First-principles data

## Ca2Mn2N3 (C2/m)
r2SCAN results
modulus of rigidity (G): 63.9 GPa
modulus of elasticity in tension: 160 GPa
Poisson coefficient: 0.25
crystal density: 4.14 g/cm^3
bulk modulus B: 108 GPa
A^U: 0.38

## Mg4IrPdGe2 (P-6m2)
r2SCAN results
modulus of rigidity (G): 59.0 GPa
modulus of elasticity in tension: 147 GPa
Poisson coefficient: 0.25
crystal density: 6.42 g/cm^3
bulk modulus B: 93.5 GPa
A^U: 0.29

## Ti8CoCu3 (P4/mmm)
r2SCAN results
modulus of rigidity (G): 62.6 GPa
modulus of elasticity in tension: 163 GPa
Poisson coefficient: 0.30
crystal density: 5.83 g/cm^3
bulk modulus B: 136 GPa
A^U: 0.76

## Hf2Ni2Al (P4/mbm)
r2SCAN results
modulus of rigidity (G): 70.0 GPa
modulus of elasticity in tension: 183 GPa
Poisson coefficient: 0.31
crystal density: 10.5 g/cm^3
bulk modulus B: 157 GPa
A^U: 0.28

## CaSc3S4 (Cmmm)
r2SCAN results
modulus of rigidity (G): 58.5 GPa
modulus of elasticity in tension: 145 GPa
Poisson coefficient: 0.24
crystal density: 3.36 g/cm^3
bulk modulus B: 93.3 GPa
A^U: 0.91

## Sc2Fe2Ge2C (C2/m)
r2SCAN results
modulus of rigidity (G): 67.0 GPa
modulus of elasticity in tension: 170 GPa
Poisson coefficient: 0.27
crystal density: 5.77 g/cm^3
bulk modulus B: 121 GPa
A^U: 0.82

## Hf2S (P6_3/mmc)
r2SCAN results
modulus of rigidity (G): 81.0 GPa
modulus of elasticity in tension: 204 GPa
Poisson coefficient: 0.26
crystal density: 11.1 g/cm^3
bulk modulus B: 138 GPa
A^U: 0.35
expt.: density 11 g/cm³ (x-ray)

## HfFeB4 (Cmmm)
r2SCAN results
modulus of rigidity (G): 203 GPa
modulus of elasticity in tension: 472 GPa
Poisson coefficient: 0.17
crystal density: 8.92 g/cm^3
bulk modulus B: 229 GPa
A^U: 0.21

## Ba2ZnWO6 (Fm-3m)
r2SCAN results
modulus of rigidity (G): 61.9 GPa
modulus of elasticity in tension: 162 GPa
Poisson coefficient: 0.31
crystal density: 7.67 g/cm^3
bulk modulus B: 143 GPa
A^U: 1.1

## Sc6AsP2Te3 (C2/m)
r2SCAN results
modulus of rigidity (G): 55.0 GPa
modulus of elasticity in tension: 135 GPa
Poisson coefficient: 0.22
crystal density: 4.91 g/cm^3
bulk modulus B: 81.6 GPa
A^U: 0.37

## Pd3AuBi (P21/m)
r2SCAN results
modulus of rigidity (G): 27.3 GPa
modulus of elasticity in tension: 76.9 GPa
Poisson coefficient: 0.41
crystal density: 13.8 g/cm^3
bulk modulus B: 139 GPa
A^U: 0.46

## MgNi2IrO6 (R3)
r2SCAN+U results
modulus of rigidity (G): 83.2 GPa
modulus of elasticity in tension: 215 GPa
Poisson coefficient: 0.29
crystal density: 7.01 g/cm^3
bulk modulus B: 170 GPa
A^U: 0.06

## Y2Au2Bi (P4/mbm)
r2SCAN+rVV10 results
modulus of rigidity (G): 27.3 GPa
modulus of elasticity in tension: 74.3 GPa
Poisson coefficient: 0.36
crystal density: 10.7 g/cm^3
bulk modulus B: 88.9 GPa
A^U: 0.33

## Zr3Co3Ga (Cmcm)
r2SCAN results
modulus of rigidity (G): 43.8 GPa
modulus of elasticity in tension: 120 GPa
Poisson coefficient: 0.37
crystal density: 7.78 g/cm^3
bulk modulus B: 158 GPa
A^U: 0.30

## NaFe(SeO4)2 (C2/m)
r2SCAN+U results
modulus of rigidity (G): 29.2 GPa
modulus of elasticity in tension: 70.5 GPa
Poisson coefficient: 0.21
crystal density: 3.78 g/cm^3
bulk modulus B: 31.1 GPa
A^U: 1.8

## ScInSe2 (R-3m)
r2SCAN+rVV10 results
modulus of rigidity (G): 28.5 GPa
modulus of elasticity in tension: 71.2 GPa
Poisson coefficient: 0.25
crystal density: 5.27 g/cm^3
bulk modulus B: 47.8 GPa
A^U: 0.68